Crystal  Space group  Theory  Result
SrCaRuGa  Pm, monoclinic  SOGGA11  density of states within about 0.4 eV of the Fermi energy 0.680 states/eV per atom
In₂TeS₅  P1, triclinic  DFT-PBEsol  average high-frequency dielectric constant 7.107; n_avg (long-wavelength limit, mean over directions) 2.666